First-principles data

| Compound | System | Functional | Mean-square total spin ⟨S²⟩ at a distance of 0.07 Å | Mean-square total spin ⟨S²⟩ at a distance of 0.1 Å | Mean-square total spin ⟨S²⟩ at a distance of 0.125 Å | Mean-square total spin ⟨S²⟩ at a distance of 0.15 Å | Mean-square total spin ⟨S²⟩ at a distance of 0.2 Å | Mean-square total spin ⟨S²⟩ at a distance of 0.25 Å |
|---|---|---|---|---|---|---|---|---|
| isolated C⁰–Mg⁰ atom pair | spin treatment: unrestricted, state: lowest found | scalar-relativistic r²SCAN | 0.00 | 0.00 | 0.00 | 0.00 | 0.00 | 2.01 |